Computed values

Compound & Space group & Case & Functional & Remark & Surface energy γ [J m⁻²] & expt. \\
\hline
LaCuSbO & P4/nmm & (100) surface, 4.1 Å film & DFT (r2SCAN) & doubtful: it includes the strain energy of another functional's geometry & 0.7 & - \\
(10$\bar{1}$0)-oriented BaTaS$_3$ surface & P6$_3$/mmc, no. 194 & t$_{film}$ = 17.7 Å & DFT-PBE & doubtful: it includes the strain energy of another functional's geometry & 0.3 & - \\
(100)-oriented HfZrSi$_2$ surface & P2$_1$/m, no. 11 & t$_{film}$ = 15.9 Å & vdW-DF & doubtful: it includes the strain energy of another functional's geometry & 1.7 & - \\
La4BiSb & I4mm & (100) surface, 7.0 Å film & DFT-PBE & - & 0.8 & - \\
PtS & P42/mmc & (101) surface, 18.1 Å film & rev-vdW-DF2 & doubtful: it includes the strain energy of another functional's geometry & 1.0 & - \\
(010)-oriented MgZn$_3$O$_4$ surface & Amm2, no. 38 & t$_{film}$ = 4.0 Å & DFT (LDA) & doubtful: it includes the strain energy of another functional's geometry & 3.0 & - \\
Li2RhGa & F-43m & (110) surface, 6.3 Å film & DFT (r2SCAN) & doubtful: it includes the strain energy of another functional's geometry & 1.1 & - \\
(110)-oriented MgO surface & Fm$\bar{3}$m, no. 225 & t$_{film}$ = 7.4 Å & PET-OMat-S (machine-learned potential) & - & 2.2 & MgO (Fm-3m): surface energy = 1.2 J/m² (experimental) \\